First-principles data

Compound  Symmetry  Case  Method  Remark  Result
Mo$_{5}$Ru$_{3}$Ni$_{2}$  Cm  at 10 gigapascals  HSE  -  near-Fermi-level density of states (DOS, window half-width ≈ 0.2 eV) 0.628 states/eV per atom
Ca$_{2}$AuCu$_{4}$As$_{3}$  P$\bar{4}$m2  ε$_{biax}$ = +2.4% in the (001) plane  r²SCAN  -  near-Fermi-level density of states (DOS, window half-width ≈ 0.2 eV) 0.301 states/eV per atom; average in-plane stress (tensile positive) 1.958 GPa
Sc$_{3}$CoPt$_{2}$  P4/mmm  -  vdW-DF-C09  -  near-Fermi-level density of states (DOS, window half-width ≈ 0.2 eV) 0.599 states/eV per atom; spin polarization ratio near the Fermi energy -4.23 %; largest single-site spin moment (m$_{max}$) 0.486 Bohr magnetons
Cu$_{4}$AgAl$_{5}$  P4/mmm  uniaxial [110] strain of +2.4%  HSEsol  -  near-Fermi-level density of states (DOS, window half-width ≈ 0.2 eV) 0.258 states/eV per atom; σ (uniaxial, tension positive) 3.585 GPa
SrPdSe  I4$_{1}$md  -  AM05  -  near-Fermi-level density of states (DOS, window half-width ≈ 0.2 eV) 0.076 states/eV per atom
Co$_{6}$BSiGe  P$\bar{6}$  FM spin arrangement  GGA-PBEsol  -  near-Fermi-level density of states (DOS, window half-width ≈ 0.2 eV) 1.067 states/eV per atom; spin polarization ratio near the Fermi energy -44.25 %; largest single-site spin moment (m$_{max}$) 0.943 Bohr magnetons
Ti$_{4}$FeZn  P4/mmm  -  r2SCAN-L  -  near-Fermi-level density of states (DOS, window half-width ≈ 0.2 eV) 0.652 states/eV per atom
cubic perovskite LaNiO$_{3}$  -  -  GGA-PBEsol  -  near-Fermi-level density of states (DOS, window half-width ≈ 0.2 eV) 0.303 states/eV per atom; energy per atom referenced to the R$\bar{3}$c structure 17.24 meV/atom
Ta$_{2}$PdS$_{6}$  C2/m  (001) plane strained biaxially by +1.5%, remaining dimensions unchanged  rev-vdW-DF2  -  near-Fermi-level density of states (DOS, window half-width ≈ 0.2 eV) 0.105 states/eV per atom
YAg$_{2}$Pb$_{2}$  I4/mmm  -  r²SCAN  -  near-Fermi-level density of states (DOS, window half-width ≈ 0.2 eV) 0.309 states/eV per atom; G$_{Hill}$ 11.82 GPa; Hill Young's modulus E$_{H}$ 33.37 GPa; elastic stiffness coefficient c$_{11}$ 74.57 GPa; elastic stiffness coefficient c$_{12}$ 55.67 GPa; elastic stiffness coefficient c$_{13}$ 54.43 GPa
ZrNi$_{2}$Si$_{5}$  I4/mmm  -  SOGGA  -  near-Fermi-level density of states (DOS, window half-width ≈ 0.2 eV) 0.616 states/eV per atom
TiTaIrNi$_{5}$  Pmm2  -  LDA  doubtful  near-Fermi-level density of states (DOS, window half-width ≈ 0.2 eV) 0.466 states/eV per atom
2H-VS$_{2}$  P6$_{3}$/mmc  +2.4% [1$\bar{1}$00]/[0001] shear strain  rev-vdW-DF2  -  near-Fermi-level density of states (DOS, window half-width ≈ 0.2 eV) 0.564 states/eV per atom; spin polarization ratio near the Fermi energy -34.82 %; largest single-site spin moment (m$_{max}$) 0.700 Bohr magnetons; strain energy per atom 0.332 meV/atom; shear component of the stress tensor 0.249 GPa
Nb$_{3}$MoN$_{4}$  P$\bar{6}$m2  ε$_{biax}$ = +1% in the (0001) plane  rev-vdW-DF2  -  near-Fermi-level density of states (DOS, window half-width ≈ 0.2 eV) 0.304 states/eV per atom; strain energy per atom 4.333 meV/atom; average in-plane stress (tensile positive) 6.695 GPa
NbF$_{4}$  I4/mmm  ε$_{biax}$ = +3% in the (001) plane  LDA  -  near-Fermi-level density of states (DOS, window half-width ≈ 0.2 eV) 0.590 states/eV per atom; strain energy per atom 23.93 meV/atom; average in-plane stress (tensile positive) 9.973 GPa
Zr$_{2}$MnIr$_{2}$NiAl$_{2}$  P$\bar{4}$m2  -  HSE  -  near-Fermi-level density of states (DOS, window half-width ≈ 0.2 eV) 0.275 states/eV per atom
YSn$_{2}$  Cmcm  ε$_{biax}$ = +1.2% in the (001) plane  r²SCAN  -  near-Fermi-level density of states (DOS, window half-width ≈ 0.2 eV) 0.431 states/eV per atom; strain energy per atom 2.440 meV/atom; average in-plane stress (tensile positive) 1.212 GPa
SnSiP$_{2}$  I$\bar{4}$2d  -  LAK  -  near-Fermi-level density of states (DOS, window half-width ≈ 0.2 eV) 0.140 states/eV per atom
V$_{3}$RhPt$_{4}$  Amm2  -  r²SCAN  -  near-Fermi-level density of states (DOS, window half-width ≈ 0.2 eV) 0.992 states/eV per atom
Ag$_{4}$In$_{3}$Sn$_{3}$  P3m1  -  MS2  -  near-Fermi-level density of states (DOS, window half-width ≈ 0.2 eV) 0.336 states/eV per atom
CsCl-type CoSi  Pm$\bar{3}$m  ε$_{biax}$ = -3% in the (001) plane  WC  -  near-Fermi-level density of states (DOS, window half-width ≈ 0.2 eV) 0.539 states/eV per atom; mean magnitude of the group velocity on the Fermi surface 3.905 10⁵ m/s; spin polarization ratio near the Fermi energy -11.64 %; largest single-site spin moment (m$_{max}$) 0.461 Bohr magnetons; average in-plane stress (tensile positive) -0.306 GPa
Nb$_{7}$Ni  I4/mmm  -  GGA-PBEsol  -  near-Fermi-level density of states (DOS, window half-width ≈ 0.2 eV) 0.865 states/eV per atom
Ca$_{2}$Pd$_{2}$Zn  Immm  +5.4% [010]/[100] shear strain  rMS-RPBEl  -  near-Fermi-level density of states (DOS, window half-width ≈ 0.2 eV) 0.398 states/eV per atom
CrFe$_{3}$  R$\bar{3}$m  -  LDA  -  near-Fermi-level density of states (DOS, window half-width ≈ 0.2 eV) 1.163 states/eV per atom; mean magnitude of the group velocity on the Fermi surface 3.025 10⁵ m/s; spin polarization ratio near the Fermi energy 21.19 %; largest single-site spin moment (m$_{max}$) 1.955 Bohr magnetons
Y$_{2}$Ir$_{6}$B  Fm$\bar{3}$m  -  LDA  -  near-Fermi-level density of states (DOS, window half-width ≈ 0.2 eV) 0.463 states/eV per atom
SnGe$_{3}$S$_{4}$  Pmmm  -  r²SCAN  -  near-Fermi-level density of states (DOS, window half-width ≈ 0.2 eV) 0.027 states/eV per atom
Bi2PS  R-3m  -  AM05  doubtful  near-Fermi-level density of states (DOS, window half-width ≈ 0.2 eV) 0.454 states/eV per atom
TaSe$_{2}$  Fmm2  ε$_{biax}$ = -2% in the (010) plane  r2SCAN-L  -  near-Fermi-level density of states (DOS, window half-width ≈ 0.2 eV) 0.799 states/eV per atom; mean magnitude of the group velocity on the Fermi surface 2.603 10⁵ m/s
InB3N3P  Amm2  at 6 GPa  WC  -  near-Fermi-level density of states (DOS, window half-width ≈ 0.2 eV) 0.321 states/eV per atom
SnGeSi$_{4}$C$_{4}$  Cm  ε$_{biax}$ = -1.2% in the (010) plane  GGA-PBEsol  -  near-Fermi-level density of states (DOS, window half-width ≈ 0.2 eV) 0.083 states/eV per atom; strain energy per atom 4.814 meV/atom; average in-plane stress (tensile positive) -4.933 GPa
RuPtPdSi$_{3}$  P4mm  -  LDA  -  near-Fermi-level density of states (DOS, window half-width ≈ 0.2 eV) 0.396 states/eV per atom
RhPd$_{3}$  Pmmm  -  r²SCAN  doubtful  near-Fermi-level density of states (DOS, window half-width ≈ 0.2 eV) 0.989 states/eV per atom; largest single-site spin moment (m$_{max}$) 1.342 Bohr magnetons; energy per atom referenced to the Pmmn structure -88.58 meV/atom